First-principles data

## α-quartz SiO2(0001) with 9.7 geminal silanols per nm², etch step (*O)2Si(OH)2 + HF(g) + HF(g) → (*O)SiF(OH)2 + *OH + HF(g) (HF breaking the Si-O back bond, with a second HF as the proton's relay), 1.44 nm² cell
ωB97M-V//r2SCAN+rVV10 with a CCSD(T) cluster correction results
remark: not checked against measurements; a better way to the gas may need less
ΔE_des of the gaseous product: 0.41 eV

## aminated monoclinic-phase HfO2(001) whose surface holds 3.8 bridging NH2 and 3.8 bridging OH per nm², etch step *Hf + *NH2 + HI(g) → *Hf-I + NH3(g) (HI turning NH2 into NH3), A = 1.06 nm² per surface cell
RPBE//r2SCAN+rVV10 results
remark: not checked against measurements; a better way to the gas may need less; the surface is metastable, as it has a lower form
ΔE_des of the gaseous product: 0.24 eV

## Si(100) 2×1 with both atoms of every dimer bearing one H, etch step (*Si)SiI3 + I(g) → *Si• + SiI4(g) (I• breaking the last Si-Si back bond; once the site has reacted with 2 HI), A = 1.18 nm² per surface cell
RPBE//r2SCAN+rVV10 results
remark: not checked against measurements; its electronic state is in doubt; other bonds change too
ΔE_des of the gaseous product: -0.30 eV

## β-Si3N4(0001) with a mixed termination of 6.0 OH nm⁻² and 6.0 NH nm⁻², etch step (*N)2(*NH)SiF + HF(g) + HF(g) → (*N)(*NH)SiF2 + *NH + HF(g) (HF breaking the Si-N back bond (to *N), with a second HF as the proton's relay), 1.50 nm² slab model
HSE06-D3(BJ)//r2SCAN+rVV10 with a CCSD(T) cluster correction results
remark: not checked against measurements; a better way to the gas may need less; the surface is metastable, as it has a lower form
desorption energy E_des of the volatile product: 0.22 eV

## otherwise clean Si(001)-(2×1) with rebonded SB step edges, reaction H* + H* → H2(g) (recombinative desorption) at the two atoms of the upper terrace's last dimer (Si-H and Ge-H), lateral cell area of 4.73 nm²
rev-vdW-DF2//r2SCAN+rVV10 results
remark: not checked against measurements; a structure isn't fully relaxed; includes a rearrangement after desorption; its electronic state is in doubt; other bonds change too; the steps were kept buckled, though a level form with spins is lower in some methods
energy of desorption of the gaseous product: -0.16 eV

## Nb(110) with 0.8 Cl per nm² on its terrace, etch step *NbCl + *Cl → NbCl2(g) (the Nb is an adatom, and takes Cl from the terrace), 1.23 nm² cell
RPBE//r2SCAN+rVV10 results
remark: not checked against measurements; the open-shell product is less sure
ΔE_des of the gaseous product: 3.88 eV

## Ru(0001) whose terrace holds 1.0 Cl atoms per nm², etch step *Ru + *Cl → RuCl(g) (the Ru is an adatom, and takes Cl from the terrace), A = 1.01 nm² per surface cell
RPBE//r2SCAN+rVV10 results
remark: not checked against measurements; a structure isn't fully relaxed; its electronic state is in doubt; the open-shell product is less sure
ΔE_des of the gaseous product: 4.15 eV

## fluorinated β-Ga2O3(010), with 11.6 F per nm², ligand transfer F* + CCl4 → Cl* + CFCl3, which hands Cl to a top Ga atom (originally bonded to 3 F and 2 O), 1.37 nm² cell
r2SCAN+rVV10 results
remark: not checked against measurements; includes a rearrangement after desorption; the ligand ends on another atom; the surface is metastable, as it has a lower form
ΔE_des of the gaseous product: 0.07 eV